Computed values

Within DFT-r2SCAN, ZnPtF$_6$ [R$\bar{3}$] is found to have a G-modulus of 27 GPa and a Young modulus of 67 GPa. LaRuSn$_3$ [Pm$\bar{3}$n] was studied in DFT-r2SCAN, where its G-modulus equals 37 GPa and its Young modulus equals 98 GPa.